{"compound": "ordered In0.8Al0.2As0.2Sb0.8", "space_group": "Imm2", "system": "point defect P_Sb (site 2 of 4), site fraction 1/12", "method": "HSE06", "substitution energy [eV]": -0.13}
{"compound": "ordered Ga0.375Al0.625P0.125As0.875", "space_group": "Pm", "system": "point defect V_As^{0} (site 7 of 7), cell size N_atoms = 32", "method": "PBEsol", "remark": "doubtful: the moment doesn't fit the electron count, so bands are partly filled on this k-mesh", "cell spin magnetic moment [μ_B]": 0.532, "largest local magnetic moment (spin contribution) [μ_B]": 0.053}
{"compound": "zirconium tantalum iridium silicide ZrTa3Ir4Si4", "space_group": "Pm", "system": "point defect Mo_Ta (next to 6 Ir, 5 Si and 4 Ta), site fraction 1/6", "method": "rev-vdW-DF2", "mean density of states in a window of roughly ±0.4 eV centred on E_F [states/eV per atom]": 0.401}
{"compound": "As2P6Sc3Y5", "space_group": "R-3m", "method": "PBEsol", "V/N [Å^3/atom]": 21.0}
{"compound": "barium lanthanum tantalum oxide Ba2LaTaO6", "space_group": "C2/m", "method": "HSE06", "lattice parameter a [Å]": 10.51, "unit cell dimension b [Å]": 6.083, "lattice constant c [Å]": 6.147, "density ρ [g/cm³]": 7.136, "⟨d_NN⟩ [Å]": 2.175, "lattice angle β of the conventional cell [deg]": 125.1}
{"compound": "In5Ga2AsSb6", "space_group": "Cm", "method": "r2SCAN+rVV10", "calculated gap between the highest occupied and lowest unoccupied levels [eV]": 0.000}
{"compound": "Rh2AgAu3Zn6 intermetallic", "space_group": "I4mm", "method": "HSE03", "V/N [Å^3/atom]": 15.1}
{"compound": "barium strontium iridium oxide BaSr3Ir2O9", "space_group": "P-3m1", "method": "PBEsol", "remark": "doubtful: the cell and its end members may not have kept one structure", "ΔE_mix vs. P-3m1 Ba4Ir2O9 and P-3m1 Sr4Ir2O9 [meV atom⁻¹]": 38.62}
{"compound": "V2W3N5", "space_group": "P-6m2", "system": "neutral V-on-W antisite (site 2 of 2), 40-atom cell", "method": "PBEsol", "mean density of states in a window of roughly ±0.4 eV centred on E_F [states/eV per atom]": 0.418}
{"compound": "Mg3Y3Au2Cu", "space_group": "P-62m", "system": "(10-10) surface, 6.5 Å film", "method": "HSE06", "remark": "doubtful: it includes the strain energy of another functional's geometry", "surface energy σ [J m⁻²]": 1.25}
{"compound": "BaMoFeP2", "space_group": "I-4m2", "system": "(100) surface, 7.7 Å film", "method": "mTASK", "magnetization M [μB/atom]": 0.48}
{"compound": "magnesium lead germanide Mg7PbGe4", "space_group": "Imm2", "system": "intermediate pair", "method": "LAK", "remark": "doubtful", "mean density of states in a window of roughly ±0.4 eV centred on E_F [states/eV per atom]": 0.247}
{"compound": "Mg5PdCu4 intermetallic", "space_group": "P4/mmm", "system": "(110) surface plane, 6.6-Å-thick slab", "method": "r2SCAN", "E_vac − E_F [eV]": 4.04}
{"compound": "TaMoIr2 intermetallic", "space_group": "P4/mmm", "system": "point defect Mn_Ir, site fraction 1/16", "method": "PBEsol", "substitution energy [eV]": 1.30}
{"compound": "Co2PdNi intermetallic", "space_group": "P3m1", "method": "r2SCAN", "spin polarization P close to the Fermi level [%]": -64.80, "largest local magnetic moment (spin contribution) [μ_B]": 2.063}
{"compound": "SrZnO2", "space_group": "R-3m", "system": "P substituting for O, 1 in 14", "method": "r2SCAN", "substitution energy [eV]": 5.10}
{"compound": "CGe4", "space_group": "P-1", "system": "point defect Ga_Ge (site 1 of 4), site fraction 1/24", "method": "HSE06", "mean density of states in a window of roughly ±0.4 eV centred on E_F [states/eV per atom]": 0.082}
{"compound": "TaSnSe2", "space_group": "P-6m2", "method": "r2SCAN", "heat of formation [eV per atom]": -0.68}
{"compound": "Ta2RuCoSi2", "space_group": "R-3m", "system": "(11-20) surface, 3.9 Å film", "method": "r2SCAN", "calculated energy gap [eV]": 0.00}
{"compound": "Br4MoO", "space_group": "I4", "system": "point defect Cl_O, site fraction 1/5", "method": "r2SCAN", "calculated widest band gap in the vicinity of the Fermi level [eV]": 0.635, "calculated gap between the highest occupied and lowest unoccupied levels [eV]": 0.000}
{"compound": "chromium aluminum carbide Cr2AlC", "space_group": "R3m", "method": "r2SCAN", "lattice parameter a [Å]": 2.820, "lattice constant c [Å]": 19.02}
{"compound": "scandium titanium zinc nitride Sc2TiZnN", "space_group": "P4/mmm", "system": "point defect Ti_Zn^{0}, relative to the pure elements, supercell of 30 atoms", "method": "HSE06", "remark": "doubtful: it includes the strain energy of another functional's geometry", "ΔE_f [eV]": 1.90}
{"compound": "Hf2TiO6", "space_group": "P42/mnm", "system": "(001) surface, 18.7 Å film", "method": "r2SCAN+D3(BJ)", "surface energy σ [J m⁻²]": 2.35}
{"compound": "PtAg3", "space_group": "Pm-3m", "system": "Cu substituting for Ag, 1 in 24", "method": "PET-MAD-S 1.6 (machine-learned potential)", "substitution energy [eV]": 0.12}
{"compound": "magnesium vanadium nitride MgVN2", "space_group": "R-3m", "method": "SCAN+rVV10", "remark": "doubtful: it includes the strain energy of another functional's geometry", "heat of formation [eV per atom]": -1.28}
{"compound": "L12 FePd3", "space_group": "Pm-3m", "system": "Zr substituting for Fe, 1 in 8", "method": "PBEsol+DMFT", "maximum long-time d-shell magnetic moment in the paramagnetic phase [μ_B]": 3.016, "maximum short-time (τ = 0) d-shell moment [μ_B]": 3.129}
{"compound": "GeS4Sc5", "space_group": "I4/m", "system": "(001) surface plane, 10.4-Å-thick slab", "method": "HSE06", "calculated energy gap [eV]": 0.00}
{"compound": "ClCsF2", "space_group": "C2/m", "system": "point defect Se_Cl, site fraction 1/8", "method": "LC-ωPBE", "remark": "doubtful", "calculated widest band gap in the vicinity of the Fermi level [eV]": 7.739}
{"compound": "ordered Ti2TaMo0.5W0.5Al8", "space_group": "Pm", "method": "PBEsol", "heat of formation [eV per atom]": -0.29}
{"compound": "Au3In intermetallic", "space_group": "Pm-3m", "system": "point defect C_i^{0}, cell size N_atoms = 32", "method": "OFR2", "mean density of states in a window of roughly ±0.4 eV centred on E_F [states/eV per atom]": 0.341}
{"compound": "bcc Fe", "space_group": "Im-3m", "system": "(110) surface, 7.9 Å film", "method": "MEAM (force field)", "surface energy σ [J m⁻²]": 2.35, "lab value": "Fe (Im-3m): mean surface energy 2.1 J/m² (generally measured just below the melting point)"}
{"compound": "Au4Bi3Na2Rb6Sb", "space_group": "Cm", "method": "PBEsol", "heat of formation [eV per atom]": -0.37}